Simulation summary

According to DFT (PBEsol), the (010) surface plane of monoclinic NiPdGeSi (P21/m) (slab thickness = 3.4 Å) has an average nearest-neighbor distance of 2.231 angstrom, a film thickness (nucleus to nucleus) of 2.080 angstrom and a shortest interatomic distance of 2.165 angstrom. At the rev-vdW-DF2 level, a sheet of C (R-3m) (2 layers) shows an average nearest-neighbor distance of 1.423 angstrom, a thickness d from the bottommost to the topmost atom of 3.565 angstrom and a mean layer spacing of 3.565 angstrom. At the DFT (PBEsol) level, the (001) surface plane of rutile MgF2 (slab thickness = 7.6 Å) shows an average nearest-neighbor distance of 1.924 angstrom, a film thickness (nucleus to nucleus) of 6.207 angstrom and a shortest interatomic distance of 1.883 angstrom. At the PBE+D3(BJ) level, a sheet of rhombohedral BiSbSTe2 (R3m) (3-layer) shows an average nearest-neighbor distance of 2.928 angstrom, a thickness d from the bottommost to the topmost atom of 26.57 angstrom and a mean layer spacing of 9.691 angstrom. According to DFT (PBE), the (100) surface plane of orthorhombic PdPtMgCa2 (Imm2) (slab thickness = 6.5 Å) has an average nearest-neighbor distance of 2.757 angstrom, a film thickness (nucleus to nucleus) of 4.345 angstrom and a shortest interatomic distance of 2.575 angstrom. According to DFT (PBEsol), a (0001) film of La (~12 Å thick, outermost La replaced by Y) has an average nearest-neighbor distance of 3.422 angstrom, a thickness d from the bottommost to the topmost atom of 8.662 angstrom and a nearest-neighbor distance between a substituted site and the rest of the film of 3.422 angstrom. At the DFT (PBEsol) level, the (010) surface plane of monoclinic HfAgRbTe3 (P21/m) (slab thickness = 12.5 Å) shows an average nearest-neighbor distance of 2.873 angstrom, a film thickness (nucleus to nucleus) of 11.87 angstrom and a shortest interatomic distance of 2.676 angstrom. At the DFT (PBEsol) level, the (11-20) surface plane of rhombohedral Si3C (R3m) (slab thickness = 13.2 Å) shows an average nearest-neighbor distance of 1.996 angstrom, a film thickness (nucleus to nucleus) of 13.15 angstrom and a shortest interatomic distance of 1.813 angstrom. According to DFT (PBEsol), the (11-20) surface of GeSnSSe (R3m) (4.0 Å film) has an average nearest-neighbor distance of 2.514 angstrom, a film thickness (nucleus to nucleus) of 2.110 angstrom and a shortest interatomic distance of 2.423 angstrom. At the DFT (PBEsol) level, the (001) surface plane of C54 TiSi2 (slab thickness = 6.4 Å) shows an average nearest-neighbor distance of 2.529 angstrom, a film thickness (nucleus to nucleus) of 4.305 angstrom and a shortest interatomic distance of 2.511 angstrom. At the r2SCAN meta-GGA level, the (100) surface of CoNi2Si6 (Immm) (3.8 Å film) shows an average nearest-neighbor distance of 2.279 angstrom, a film thickness (nucleus to nucleus) of 2.060 angstrom and a shortest interatomic distance of 2.271 angstrom. According to DFT (PBE), the (010) surface plane of orthorhombic Sc3Lu2N5 (Immm) (slab thickness = 9.2 Å) has an average nearest-neighbor distance of 2.222 angstrom, a film thickness (nucleus to nucleus) of 6.915 angstrom and a shortest interatomic distance of 2.184 angstrom. According to r2SCAN meta-GGA, the (100) surface plane of monoclinic PdRuGeSi (P21) (slab thickness = 9.6 Å) has an average nearest-neighbor distance of 2.462 angstrom, a film thickness (nucleus to nucleus) of 8.298 angstrom and a shortest interatomic distance of 2.361 angstrom. According to DFT (PBEsol), the (0001) surface of rhombohedral Sb (R-3m) (7.4 Å film) has an average nearest-neighbor distance of 2.921 angstrom, a film thickness (nucleus to nucleus) of 5.221 angstrom and a shortest interatomic distance of 2.921 angstrom. According to PBE+D3(BJ), a sheet of monoclinic SnTaTe4 (P2/m) (1 monolayer) has an average nearest-neighbor distance of 2.823 angstrom, a thickness d from the bottommost to the topmost atom of 3.523 angstrom, a cell parameter a of 3.753 angstrom and a length of lattice vector b of 7.316 angstrom. According to DFT (PBEsol), the (100) surface plane of tetragonal VTiO4 (P-421m) (slab thickness = 4.6 Å) has an average nearest-neighbor distance of 1.795 angstrom, a film thickness (nucleus to nucleus) of 4.254 angstrom and a shortest interatomic distance of 1.770 angstrom.